First-principles data

r²SCAN predicts that K2Bi2MnTe5 (Cm) has a density of 5.55 g/cm³ and a cohesive energy of 2.76 eV/atom.

r²SCAN predicts that V4Sb2H (I4/mmm) has a magnetic moment of 0.00 μB per atom.

r²SCAN predicts that U2Ni12P7 (P-6) (remark: the magnetic order is undecided) has a magnetic moment of 0.02 μB per atom.

HSE predicts that CrVO2 (P2/c) has a band gap by HSE06 of 0.00 eV.

DD-r2SCANH with spin-orbit coupling gives LiLaTiO4 (Ama2) an excess of the least direct gap over the band gap by DD-r2SCANH of 0.12 eV.

r²SCAN gives Mn3Fe8AlS16 (P2/m) a density of 3.84 g/cm³, an energy above competing phases of 3 meV/atom, a cohesive energy of 4.23 eV/atom and a states at Fermi level of 0.28 per eV per atom.

GGA-PBE gives NaNb2H7 (Cmcm) a density of 4.38 g/cm³, an energy above competing phases of -7 meV/atom, a cohesive energy of 3.29 eV/atom and a states at Fermi level of 0.21 per eV per atom.

r2SCAN+U+rVV10 gives Cs3Mn4Sb2Cl17 (P-3m1) a volume of 27.6 Å³ per atom.

r²SCAN gives ErRhZn (Pnma) a density of 10.24 g/cm³, an energy above competing phases of -16 meV/atom and a states at Fermi level of 0.42 per eV per atom.

HSE predicts that α-GeTe has a computed least direct gap of 0.96 eV.

r2SCAN+rVV10 gives SbN (Pnma) a density of 5.96 g/cm³, an energy above competing phases of 333 meV/atom and a cohesive energy of 3.49 eV/atom.

PBEsol+DMFT at 600 K, paramagnetic predicts that CrS (C2/c) (double counting: following, kelvin: 600) has a paramagnet's gap by DMFT of 0.0 eV, a paramagnet's largest lasting local moment along one axis by DMFT of 3.9 μB and a largest instantaneous local moment along one axis by DMFT of 3.99 μB.

r²SCAN predicts that TmPaTc2 (Fm-3m) (remark: 4f levels left out) has a computed band gap of 0.00 eV.

GGA-PBE gives Na2NiPdF6 (I4/m) a largest atomic moment of 1.43 μB and a magnetisation of 0.00 T.

r²SCAN gives K2InH2(BH4) (P21/m) a formation energy of -0.33 eV per atom.

r²SCAN gives Mn2Ni2N (P4/mmm) a volume of 11.2 Å³ per atom.

r²SCAN gives Ag2ZnGeS4 (Pmn2_1) a density of 4.66 g/cm³, an energy above competing phases of 13 meV/atom and a cohesive energy of 3.34 eV/atom. Experiment gives Ag2ZnGeS4 (tetragonal) a density of 4.6799 g/cm³ (calculated from X-ray cell).

r²SCAN gives Y6NiIn2 (Immm) a magnetic moment of 0.00 μB per atom.

r2SCAN+rVV10 gives AgVCl4 (Fdd2) a largest atomic moment of 1.73 μB, a magnetisation of 0.00 T and a lead of parallel spins over the best other order of -40.6 meV per magnetic atom.

PBEsol+DMFT at 600 K with a fixed double counting, paramagnetic predicts that NiAs-type CoS (P6_3/mmc) (double counting: fixed, kelvin: 600) has a paramagnet's gap by DMFT of 0.0 eV, a mass enhancement by DMFT of 1.9, an electronic heat capacity coefficient γ by DMFT, per formula unit of 7.5 mJ/(mol K²), a paramagnet's largest lasting local moment along one axis by DMFT of 0.5 μB and a largest instantaneous local moment along one axis by DMFT of 1.49 μB.

G₀W₀@r2SCAN (with r2SCAN's spin-orbit coupling added) predicts that Cs2Li3I5 (C2/m) has a computed least direct gap by G0W0 with spin-orbit coupling of 6.07 eV and a computed excess of the least direct gap over the band gap by G0W0 with spin-orbit coupling of 0.00 eV.

r2SCAN+rVV10 predicts that Sr4Bi2O (I4/mmm) has a density of 5.97 g/cm³, an energy above competing phases of -72 meV/atom and a cohesive energy of 3.98 eV/atom.

r²SCAN gives Sr14(O2)15 (P-1) a formation energy of -1.97 eV per atom.

GGA-PBE predicts that AcP (Fm-3m) has a magnetic moment of 0.00 μB per atom.

r²SCAN gives Tl2CuFeO5 (P-6m2) a formation energy of -0.96 eV per atom.

GGA-PBE predicts that Rb4PdSn4 (C2/c) has a formation energy of -0.34 eV per atom.

r²SCAN predicts that RbAgC2 (P4/mmm) has a density of 3.38 g/cm³, an energy above competing phases of 359 meV/atom and a cohesive energy of 4.39 eV/atom.

r²SCAN predicts that NaCaSb (F-43m) has a magnetic moment of 0.00 μB per atom.

r2SCAN+rVV10 gives TcCo3P2 (P21/m) a largest atomic moment of 1.43 μB and a size of the spin polarisation at Fermi level of 0.0 %.

HSE gives half-Heusler TiPdSn (F-43m) a volume of 19.4 Å³ per atom.

r2SCAN+rVV10 predicts that ErHTe (P-6m2) has a formation energy of -1.34 eV per atom.

r²SCAN gives Sc3Pt4Si4 (Immm) a density of 9.20 g/cm³, an energy above competing phases of 85 meV/atom, a cohesive energy of 5.95 eV/atom and a states at Fermi level of 0.38 per eV per atom.